r²SCAN gives a (010) surface slab of PdMgF4 (t_film ≈ 13 Å, surface ∥ parent {110}_tet, H replacing the outermost F) an electron work function of 6.06 eV.

HSE06 predicts that tetragonal Au2Ba(100) (#141) (t_film = 8.9 Å) has an electron work function of 3.01 eV.

LDA gives the (110) surface of In2PSb (Amm2) (3.6 Å film) an electron work function of 4.59 eV.

PBEsol predicts that the (100) surface of RbMnP (P4/nmm) (13.4 Å film) has an electron work function of 2.54 eV.

PBEsol predicts that tetragonal W2La3N6(101) (#139) (t_film = 11.7 Å) has an electron work function of 2.99 eV.

AM05 predicts that trigonal AgCoRu2(11-20) (#156) (t_film = 8.1 Å) has an electron work function of 4.06 eV.

r2SCAN+SOC gives hexagonal MoNbSi(10-10) (#189) (t_film = 11.9 Å) an electron work function of 4.34 eV.

HSE06 predicts that tetragonal Ga2V6C(101) (#139) (t_film = 4.4 Å) has an electron work function of 4.14 eV.

PBEsol predicts that tetragonal Si4C(110) (#141) (t_film = 9.9 Å) has an electron work function of 4.48 eV.

MS-B86bl gives tetragonal Al2CuNi3(110) (#123) (t_film = 4.1 Å) an electron work function of 4.62 eV.

PBEsol gives tetragonal PtCo2Fe(100) (#119) (t_film = 5.4 Å) an electron work function of 4.92 eV.

r²SCAN gives tetragonal Ni2PdSc3(110) (#123) (t_film = 9.0 Å) an electron work function of 3.55 eV.

r²SCAN gives tetragonal Zn2AuMg(100) (#139) (t_film = 10.1 Å) an electron work function of 4.22 eV.

HSE06 gives orthorhombic Zn6Ca5Sr(010) (#65) (t_film = 7.8 Å) an electron work function of 3.15 eV.

WC predicts that tetragonal Ga2Co(100) (#139) (t_film = 5.9 Å) has an electron work function of 4.42 eV.

PBEsol predicts that cubic Se(111) (#221) (t_film = 16.1 Å) has an electron work function of 5.05 eV. Experimentally, Se (grey, P3121) has a work function of 5.9 eV.